Computed values

| compound | space group | case | functional | remark | result |
|---|---|---|---|---|---|
| VSnSe₄ | - | sheet, +2% in-plane uniaxial strain perpendicular to the shortest lattice vector, other dimensions fixed | PET-OMat-S (machine-learned potential) | - | E_strain 2.759 meV/atom; 2D uniaxial stress σ (positive in tension) 1.085 N/m |
| rhombohedral bismuth selenide | R3̄m | (0001) plane strained biaxially by -2% | GFN1-xTB (tight binding) | - | E_strain 4.944 meV/atom; avg. in-plane stress (+ = tension) -1.577 GPa |
| In4GaSb5 | Imm2 | +2.4% uniaxial strain along [001] | PET-OMAD-S (machine-learned potential) | - | E_strain 2.208 meV/atom; axial stress under uniaxial loading (tensile positive) 0.901 GPa |
| Na2CO3 | C2/m | +2% biaxial strain in the (010) plane | DFT-PBEsol | - | E_strain 1.899 meV/atom; avg. in-plane stress (+ = tension) 1.520 GPa |
| cubic ReSTe | F4̄3m | +4.5% shear, axes [001] and [110] | DFT-PBE | - | E_strain 6.715 meV/atom; shearing stress (τ) 2.137 GPa |
| Ta2O5 | Pmmn | +3% biaxial strain in the (100) plane | PET-OMat-S+D3(BJ) (machine-learned potential) | doubtful | E_strain 25.33 meV/atom; avg. in-plane stress (+ = tension) 8.729 GPa |
| Cs2SnI6 | Fm-3m | -1% uniaxial strain along [111] | DFT-PBE | - | E_strain 0.185 meV/atom; axial stress under uniaxial loading (tensile positive) -0.117 GPa |
| GaSe | P-6m2 | +2.4% uniaxial strain along [11-20] | PBE+D3(BJ) | - | E_strain 3.358 meV/atom; axial stress under uniaxial loading (tensile positive) 1.887 GPa |
| gallium arsenide (GaAs) | - | -1% uniaxial strain parallel to [001] | Tersoff (force field) | - | E_strain 0.679 meV/atom; axial stress under uniaxial loading (tensile positive) -0.956 GPa |
| hexagonal TaNbN₂ | P6̄m2 | +3.6% uniaxial strain parallel to [11̄00] | MACE-MPA-0 (machine-learned potential) | - | E_strain 22.96 meV/atom; axial stress under uniaxial loading (tensile positive) 18.64 GPa |
| monoclinic SnGe₂Si₃N₈ | C2 | (001) plane strained biaxially by +1% | SevenNet-l3i5 (machine-learned potential) | - | E_strain 2.769 meV/atom; avg. in-plane stress (+ = tension) 3.875 GPa |
| wurtzite indium phosphide | P6₃mc | +2.4% uniaxial strain parallel to [0001] | Vashishta (force field) | - | E_strain 4.891 meV/atom; axial stress under uniaxial loading (tensile positive) 2.586 GPa |
| monoclinic Nb₂AsP | Cm | under uniaxial strain of +2% in the [100] direction, other dimensions fixed | PET-OMAD-S (machine-learned potential) | - | E_strain 4.402 meV/atom; axial stress under uniaxial loading (tensile positive) 4.259 GPa |
| rhombohedral potassium niobate | R3m | under uniaxial strain of -2.4% in the [112̄0] direction, other dimensions fixed | DFT-PBE | - | E_strain 5.589 meV/atom; axial stress under uniaxial loading (tensile positive) -5.362 GPa |
| antifluorite sodium selenide | - | -1% uniaxial strain parallel to [001] | DFT (LDA) | - | E_strain 0.319 meV/atom; axial stress under uniaxial loading (tensile positive) -0.413 GPa |
| rhombohedral MgAl | R3̄m | +0.5% uniaxial strain parallel to [11̄00] | EAM (force field) | - | E_strain 0.077 meV/atom; axial stress under uniaxial loading (tensile positive) 0.255 GPa |